Computed values

Compound & Symmetry & Method & Remark & net magnetic moment μ [μ_B/atom] \\
\hline
Ni$_{3}$CoGe$_{3}$Sb$_{9}$ & R$\bar{3}$ & r²SCAN & - & 0.0 \\
wolframite NbInO$_{4}$ & - & r2SCANh & - & 0.0 \\
MnF2 & C2/m & r2SCAN+U & the magnetic order is undecided & 0.0 \\
Ba$_{4}$As$_{3}$ & I$\bar{4}$3d & LDA & - & 0.0 \\
Mn$_{9}$CoZn$_{2}$N$_{12}$ & P$\bar{3}$m1 & r²SCAN & - & 0.5 \\
Ti$_{2}$ZrZn$_{3}$N$_{6}$ & Cc & r2SCANh & - & 0.0 \\
Rh$_{3}$Ti$_{3}$SiP$_{2}$ & P$\bar{6}$2m & r2SCAN+rVV10 & - & 0.0 \\
UTe7O24 & R-3 & r²SCAN & - & 0.0 \\